Simulation summary

| Crystal | Space group | Case | Theory | Remark | Result | experiment |
|---|---|---|---|---|---|---|
| Ti3VFe2C | Fd-3m | - | r2SCAN | - | energy of formation -0.39 eV per atom | - |
| Zn3As2 | Cmcm | NSP calculation | r²SCAN+rVV10 | - | energy of formation -0.15 eV per atom | Zn3As2 (tetragonal): formation enthalpy = -134.7 kJ/mol (298 K) |
| LiBe2AlO4 | R-3m | - | HSE06 | - | theoretical least direct gap 9.02 eV | - |
| WMo3 | Fm-3m | - | r2SCAN | - | volume 15.7 Å³ per atom | - |
| FeSeF7 | R3m | - | r²SCAN+U+rVV10 | - | energy of formation -2.14 eV per atom | - |
| TiNbVIn | P4/mmm | double counting: fixed, bands: r2scan, kelvin: 600 | r²SCAN+DMFT at 600 K with a fixed double counting, paramagnetic | - | paramagnet's gap by DMFT 0.0 eV; mass enhancement by DMFT 1.30; electronic heat capacity coefficient γ by DMFT, per formula unit 11.1 mJ/(mol K²); paramagnet's largest lasting local moment along one axis by DMFT 0.43 μB; largest instantaneous local moment along one axis by DMFT 2.00 μB | - |
| AgZn2InS4 | P3m1 | - | r²SCAN+rVV10 | - | volume 19.6 Å³ per atom | - |
| YRhS3 | Pnma | - | r²SCAN+rVV10 | - | net moment 0.00 μB per atom | - |
| Fe6CoRhPt | P-3m1 | double counting: fixed, bands: r2scan, kelvin: 600 | r²SCAN+DMFT at 600 K with a fixed double counting, paramagnetic | - | paramagnet's gap by DMFT 0.0 eV; paramagnet's largest lasting local moment along one axis by DMFT 2.54 μB; largest instantaneous local moment along one axis by DMFT 2.77 μB | - |
| Hf6AlP2 | P4/ncc | - | r²SCAN+rVV10 | - | net moment 0.00 μB per atom | - |
| Mg2Ta9Be36C28 | P4/mmm | - | r2SCAN | - | shear modulus 211 GPa; Young's modulus 482 GPa | - |
| AgAlF5 | C2/c | - | r2SCAN | the magnetic order is undecided | largest atomic moment 0.62 μB; magnetisation 0.13 T; lead of parallel spins over the best other order -7 meV per magnetic atom | - |
| Ba2Mn2O5 (1 1 -3) surface | C2 | - | r2SCAN | may be polar | surface energy 1.03 J/m² | - |
| RuI3 | P-62m | - | r2SCAN | - | energy of formation -0.16 eV per atom | RuI3 (phase not stated): formation enthalpy = -65.7 kJ/mol (298 K) |
| ZrTi2O2 (0 1 0) surface | Cmmm | - | r2SCAN | - | work function 3.85 eV | - |
| Rb4Ba6Ni5Ir5O30 | R-3m | - | r2SCAN | the magnetic order is undecided | largest atomic moment 1.77 μB; magnetisation 0.25 T; lead of parallel spins over the best other order 0.0 meV per magnetic atom | - |
| TaCr2C2P | P63/mmc | - | r2SCAN | - | lead of parallel spins over the best other order 29 meV per magnetic atom | - |
| Zr2Sb2O7 | P4_2/ncm | - | r2SCAN | - | density 6.40 g/cm³; energy above competing phases 98 meV/atom; cohesive energy 5.89 eV/atom | - |
| TaNb2Se5 | P2_1/m | - | r²SCAN+rVV10 | - | energy of formation -1.01 eV per atom | - |
| LuCuO3 | P6_122 | - | r²SCAN+U | - | energy of formation -2.25 eV per atom | - |
| MgV2Se4 | I-4m2 | - | r²SCAN+rVV10 | - | largest atomic moment 1.88 μB; magnetisation 0.30 T | - |
| Sc2RhSb (1 1 0) surface | Fm-3m | - | r2SCAN | - | surface energy 0.48 J/m² | - |
| CdZn2TeSe2 (3 1 -1) surface | Cc | - | r²SCAN+rVV10 | - | surface energy 0.42 J/m² | - |
| Cr2IrSe5 | C2/m | - | r²SCAN+rVV10 | - | density 7.23 g/cm³; energy above competing phases 62 meV/atom; cohesive energy 4.19 eV/atom; states at Fermi level 0.15 per eV per atom | - |
| TiVAl4 | I4_1md | - | PBEsol | - | energy of formation -0.31 eV per atom | - |
| HfMn4 | I4/m | - | r2SCAN | - | bulk modulus 78 GPa | - |
| MgNiPd2 | P4/mmm | - | r2SCAN | - | net moment 0.00 μB per atom | - |
| Fe3Co4Rh | P4/mbm | - | r2SCAN | - | density 8.87 g/cm³; energy above competing phases 26 meV/atom; cohesive energy 4.94 eV/atom; states at Fermi level 0.64 per eV per atom | - |
| MnC6S | Amm2 | - | r²SCAN+rVV10 | - | gain of the lowest order found, collinear or not, over the try's own 6.6 meV per magnetic atom; gain of a non-collinear order with the crystal held 3.5 meV per magnetic atom; angle between the nearest spins that lie on no one line 120 °; gain of a non-collinear order over the lowest collinear one 6.6 meV per magnetic atom; gain of a non-coplanar order over the lowest flat or collinear one 0.0 meV per magnetic atom; lead of the lowest order, collinear or not, over parallel spins 73 meV per magnetic atom | - |
| ScNiZn3Bi4 | P6_3/mmc | - | r²SCAN+rVV10 | - | net moment 0.00 μB per atom | - |
| LaCo2As3 | Cmcm | - | r²SCAN+rVV10 | - | volume 17.5 Å³ per atom | - |
| Cr2GeO6 | P4_2/mnm | - | r²SCAN+U | - | energy of formation -1.99 eV per atom | - |